Simulation summary

Nb4N3 (I4/mmm), vacancy-assisted ruthenium migration, substitutional on the Nb site, paired with V_Nb | r2SCAN | Bader atomic charge of ruthenium in the transition-state configuration: 0.26 e | local magnetic moment on Ru in the transition state: 0.0 μ_B | defect relaxation volume in the saddle-point configuration: -5.5 Å3 | minimum Ru-N distance at the transition state: 2.09 angstrom